Within r²SCAN, ZnGe2 (Fm-3m, cubic) is found to have an intraband plasma frequency ω_p (isotropic average) of 9.097 eV and a direction-averaged ρλ of 8.754 10⁻¹⁶ Ω m². Y2Cu2GeSn (P3m1, trigonal) was studied in GGA-PBEsol (remark: doubtful), where its intraband plasma frequency ω_p (isotropic average) equals 2.088 eV, its intraband plasma energy for polarisation parallel to the c axis equals 1.303 eV and its ρλ product along [001] equals 122.6 10⁻¹⁶ Ω m². Hf3ZrC (Pm-3m) was studied in GGA-PBEsol, where its intraband plasma frequency ω_p (isotropic average) equals 4.093 eV, its direction-averaged ρλ equals 10.10 10⁻¹⁶ Ω m², its Poisson's ratio (Voigt–Reuss–Hill average) equals 0.308, its polycrystalline longitudinal sound velocity equals 4.484 km/s, its v_t (polycrystal) equals 2.361 km/s and its Debye temperature from elastic constants equals 297.1 K. CdGaSn2 (P4/mmm, tetragonal) (lattice fixed to that of InGaSn2) was studied in GGA-PBEsol, where its intraband plasma frequency ω_p (isotropic average) equals 9.210 eV, its free-carrier plasma energy in the ab plane equals 9.741 eV, its intraband plasma energy for polarisation parallel to the c axis equals 8.045 eV, its direction-averaged ρλ equals 7.986 10⁻¹⁶ Ω m², its in-plane ρλ product equals 7.166 10⁻¹⁶ Ω m² and its ρλ product along [001] equals 10.36 10⁻¹⁶ Ω m². Within GGA-PBEsol, AgAuO2 (Pmmm, orthorhombic) (remark: doubtful) is found to have an intraband plasma frequency ω_p (isotropic average) of 2.528 eV. Within r²SCAN, In2GaTe2Se (P-3m1, trigonal) (under biaxial strain of +3% in the (11-20) plane) is found to have an intraband plasma frequency ω_p (isotropic average) of 5.399 eV, a direction-averaged ρλ of 14.63 10⁻¹⁶ Ω m², a strain energy of 11.10 meV per atom and an average in-plane stress (σ_xx + σ_yy)/2 (tensile > 0) of 2.272 GPa. Pt2AuCu (P4mm, tetragonal) was studied in r²SCAN, where its intraband plasma frequency ω_p (isotropic average) equals 6.279 eV, its free-carrier plasma energy in the ab plane equals 6.747 eV, its intraband plasma energy for polarisation parallel to the c axis equals 5.222 eV, its direction-averaged ρλ equals 8.424 10⁻¹⁶ Ω m², its in-plane ρλ product equals 7.217 10⁻¹⁶ Ω m² and its ρλ product along [001] equals 12.66 10⁻¹⁶ Ω m². Within r²SCAN, BaSrPd2Zn2 (P-3m1, trigonal) is found to have an intraband plasma frequency ω_p (isotropic average) of 4.400 eV, a free-carrier plasma energy in the ab plane of 5.082 eV, an intraband plasma energy for polarisation parallel to the c axis of 2.537 eV, a direction-averaged ρλ of 18.41 10⁻¹⁶ Ω m², an in-plane ρλ product of 14.17 10⁻¹⁶ Ω m² and a ρλ product along [001] of 45.88 10⁻¹⁶ Ω m².